Calculated properties

r²SCAN run on O vacancy trapping two H in amorphous InGaZnO₄ prepared by cooling at 3 K/ps, Fermi level at the conduction band minimum, against ½O2 and ½H2 (remark: a learned potential made the glass; not checked against measurements) finished: formation energy standard deviation among defect sites, charge +2 = 0.42 eV, formation energy standard deviation among defect sites, charge 0 = 0.43 eV
scalar-relativistic r2SCAN run on B–Ne pair (neutral atoms, isolated), lowest electronic state found, the interaction energy over the bare nuclei's repulsion (remark: not checked against measurements) finished: Coulomb screening factor for atoms 0.6 Å apart = 0.0729, Coulomb screening factor for atoms 0.7 Å apart = 0.0473, Coulomb screening factor for atoms 0.8 Å apart = 0.0309, Coulomb screening factor for atoms 0.9 Å apart = 0.0205, Coulomb screening factor for atoms 1 Å apart = 0.0141, Coulomb screening factor for atoms 1.1 Å apart = 0.0101
PBEsol on r2SCAN geometries run on hexagonal Ru [P6₃/mmc, hexagonal], B in an interstitial site at the coherent twin boundary with (101̄1) twin plane (remark: not checked against measurements) finished: ΔE_seg, most favourable site in the fault, negative values favouring segregation = -0.503 eV
PBEsol at r2SCAN's lattice run on alpha-quartz SiO₂, Sn-on-Si substitution neighboring an O interstitial, charge -2, C1 symmetry, atom: the defect's O, with 2 Si and 1 Sn as neighbours finished: ω_E (stiffest axis, all other atoms clamped) = 680 cm⁻¹
rev-vdW-DF2//r2SCAN+rVV10 run on amorphous Al₂O₃ (7.2 OH/nm²), etch step *Al + *OH + HF(g) + H2O(g) → *Al-F + H2O(g) + H2O(g) (HF turning OH into H2O, with H2O as the proton's relay), 1.11 nm² cell (remark: not checked against measurements; a better way to the gas may need less; one patch of a glass that a learned potential made; the surface is metastable, as it has a lower form) finished: E_des of both gaseous products = 0.94 eV
HSE06 on r2SCAN+rVV10 geometries run on free-standing ZrO₂ slab (parent phase: polar orthorhombic Pca21, orientation: (011), cation layers: 6), polar axis c, with 1 × (F⁻ added on the positive face and O replaced by F on the negative face) per 38 Å² cell (remark: not checked against measurements; the k-mesh can miss a band edge) finished: ionisation energy E_I on the P+ side = 8.94 eV, ionization potential (IP) of the negative polar face = 6.93 eV, electron affinity (EA) on the face with positive polarisation charge = 3.92 eV, electron affinity (EA) on the face with negative polarisation charge = 1.91 eV, theoretical energy band gap (counting any surface states) = 5.0 eV
DD-PBE0 on HSE06 geometries run on c-Si, substitutional B atom neighboring a Co interstitial, charge 0, spin 1, about C3v symmetry finished: spin population summed over all B atoms = 0.08 electrons, spin population summed over all Co atoms = 1.58 electrons, spin population summed over all Si atoms = 0.34 electrons
r2SCAN+rVV10 run on (1̄11)-oriented monoclinic HfO₂ after surface hydroxylation (2.3 × 10¹⁴ terminal and 2.3 × 10¹⁴ bridging OH groups/cm²), surface O atom (bonded to Hf, and to Hf of the adsorbate; accepting an H bond from O; level with the adsorbate-free surface's top heavy atom) beside the adsorbed product of the step O-Hf(NEtMe)3* → O-Hf(NEtMe)(NMeCHMe)* + HNEtMe (earlier: Hf(NEtMe)4 binds at O-H and loses NEtMe as HNEtMe), coverage 0.76 per nm² (remark: the product may have lower forms) finished: O-Hf bond distance = 2.04 Å, interatomic distance of the O-Hf bond (substrate to adsorbate) = 1.92 Å, r(H···A) as hydrogen-bond acceptor from O–H = 1.99 Å
RPBE//rev-vdW-DF2 run on the reaction Mo(C6H6)2* → Mo(C6H6)* + C6H6* on Mo(110) precovered with 4.6 NH per nm², 1.75 nm² cell (remark: any barrier to entering the layer is left out; the saddle is mainly another motion than the bond's breaking) finished: transition-state energy referenced to the vapor-phase reactant = 1.76 eV
HSE06 on r2SCAN geometries run on In-Zn-O in the amorphous phase (In:Zn at. ratio 1:1), O atom (bonded to 4 In; to 3 In without the defect; 2.94 Å from the defect) at interstitial H (charge -1; as a hydroxyl; nearest metals In at 2.6 Å, In at 2.7 Å, In at 2.7 Å, Zn at 2.9 Å and Zn at 3.1 Å) (remark: such values missed their lab check; a learned potential made the glass; metals trap two of the electrons, and in HSE06 such forms are almost never as stable as charge +1; includes a lasting rearrangement of the glass) finished: NQCC C_Q for ¹⁷O = -2.80 MHz
optB88-vdW//r2SCAN+rVV10 run on pristine TiN(100), reaction [C6H5N]H* + Ru(EtCp)(dmpd) → [C6H5N]Ru(EtCp)* + Hdmpd (Ru(EtCp)(dmpd) = (2,4-dimethylpentadienyl)(ethylcyclopentadienyl)ruthenium) at a full inhibitor layer of aniline (bound by aniline → C6H6N* + ½ H2; 4.5 per nm²), less one molecule per cell,, 1.78 nm² cell (remark: not checked against measurements; from a constrained structure, not a true saddle) finished: apparent activation energy relative to the separated reactants = 3.86 eV
LDA run on 5-layer stack of WS2 in AbA BcB CbC AcA CaC stacking, sites lettered from the bottom, anions in capitals (remark: not checked against measurements) finished: atom-averaged electrostatic potential of layer 2 minus that of layer 1 (counting from the bottom) = -67.0 mV, atom-averaged electrostatic potential of layer 3 minus that of layer 2 (counting from the bottom) = -0.1 mV, atom-averaged electrostatic potential of layer 4 minus that of layer 3 (counting from the bottom) = 78.1 mV, atom-averaged electrostatic potential of layer 5 minus that of layer 4 (counting from the bottom) = -12.2 mV
rev-vdW-DF2//r2SCAN+rVV10 run on amorphous Si₃N₄ with 4.3 NH₂ and 4.3 NH per 100 Å² of surface, inhibitor layer of butylamine (bound by BuNH2 → C4H11N*), 1.16 nm² cell (remark: r2SCAN+rVV10 missed its lab check on layers' densities and losses; another form might fill its gaps; one patch of a glass that a learned potential made; sensitive to the site; the slab has a lower form) finished: ΔE_rxn per added molecule, 0.9 → 1.7 nm⁻² = -0.63 eV, ΔE_rxn per added molecule, 1.7 → 2.6 nm⁻² = 0.41 eV
r2SCAN+rVV10 run on free-standing β-Ga₂O₃ (001) slab (C2/m phase) with 8 cation layers, indexed on a 12.2 × 3.0 × 5.8 Å cell, bare (remark: not checked against measurements) finished: σ_surf along the 3.04 Å cell vector (tension-positive convention) = 0.06 N/m, tension-positive surface stress at right angles to the cell's 3.04 Å side = 2.03 N/m, surface shear stress magnitude along the 3.04 Å cell vector = 0.00 N/m
PBE0-D3(BJ)//ωB97X-D3(BJ) run on gaseous InCp, name: (cyclopentadienyl)indium (remark: not checked against measurements; more diffuse functions might bind the anion more; the ion is at best metastable) finished: adiabatic electron affinity EA_ad (anion undergoes rearrangement) = -0.11 eV, vertical detachment energy (VDE) of the structurally rearranged anion = 0.19 eV
B2GP-PLYP-D3(BJ)//ωB97X-D3(BJ) run on the gas-phase dissociative electron attachment e⁻ + SiH3(OiPr) → SiH3⁻ + OiPr (remark: not checked against measurements) finished: thermochemical threshold at 0 K = 3.52 eV
r2SCAN+rVV10 run on zinc-blende ZnS(110), with one H2S for each top Zn, a third of them split into SH and H, band of the bend of SH bonded to three Zn (mixed with the rock of SH2 bonded to Zn; bend of SH bonded to Zn; 5 modes per cell), 1.2 nm² cell finished: harmonic vibrational frequency (intensity-weighted average) = 576 cm⁻¹, harmonic wavenumber ν̃ of the deuterated analogue (D instead of H) = 417 cm⁻¹
optB88-vdW//rev-vdW-DF2 run on 1:1 reaction of gaseous Mo(PF₃)₆ and Si₂H₆ yielding solid MoSi₂ plus 6 PF₃ and 3 H₂ in the gas phase (remark: this method missed its lab check, putting depositions too far uphill) finished: electronic reaction energy ΔE_r = 1.65 eV, Δ_rG at 200 °C, p_i = 1 bar for every gas = -3.69 eV, Δ_rG at 300 °C, p_i = 1 bar for every gas = -4.69 eV, Δ_rG at 400 °C, p_i = 1 bar for every gas = -5.68 eV
r²SCAN run on the Σ75 (7-51)[11-2] symmetric tilt grain boundary in bcc W (remark: not checked against measurements) finished: ideal fracture energy referenced to plain, relaxed crystal surfaces = 4.92 J m-2, Griffith work of fracture of the perfect crystal on the boundary planes = 7.66 J m-2
r2SCAN+rVV10 run on a free-standing (0001) film of 6 cation layers cut from wurtzite (P63mc) ZnO, 2×2 cell, with 2 × (NH2⁻ added on the positive face and H⁺ added on the negative face) per 36 Å² cell (remark: the same calculation in HSE06 missed its lab check; sensitive to the arrangement of H; the k-mesh can miss a band edge) finished: ionization energy (IE) from the bulk VBM at the face with positive polarization charge = 4.65 eV, IP (bulk VBM, P⁻ surface) = 4.85 eV
r²SCAN run on Σ3 (110) twist grain boundary in fcc Ag (remark: this method missed its lab check; a lower structure may exist) finished: grain boundary formation energy = 0.451 J m-2, excess volume divided by interface area, δV = 0.37 Å
rev-vdW-DF2//r2SCAN+rVV10 run on bare cobalt(0001), reaction [C6H5N]H* + CoCp2 → [C6H5N]Co(C5H5)* + CpH (CoCp2 = bis(cyclopentadienyl)cobalt) at a full inhibitor layer of aniline (bound by aniline → C6H6N* + ½ H2; 2.0 per nm²), 1.47 nm² cell (remark: not checked against measurements; a spectator ligand has slipped on or left its metal) finished: apparent activation energy relative to the separated reactants = 0.82 eV, final-state energy with products adsorbed, relative to reactants at infinite separation = 0.67 eV
harmonic transition-state theory on rev-vdW-DF2 run on the reaction SiHCH2CHCH2* → CH2CHCH2* + SiH* on Ni-terminated δ-Ni2Si(100) (axes b < a < c) (remark: this method missed its lab check on barriers) finished: log10 of the forward rate coefficient in s⁻¹ at 200 °C = 6.0, log10 of the forward rate coefficient in s⁻¹ at 300 °C = 7.2, log10 of the forward rate coefficient in s⁻¹ at 400 °C = 8.1, log10 of the reverse rate constant in s⁻¹ at 300 °C, per site at unit coverages = 6.9
PBEsol on r2SCAN geometries run on cubic Cu [Fm3̄m, cubic], Cu-site Ir at the energy barrier top for 1/6[112̄] shear on (111) (remark: not checked against measurements) finished: E_seg at the site nearest the fault plane, negative for binding = 0.007 eV, segregation energy at the lowest-energy site near the fault (negative = bound) = -0.009 eV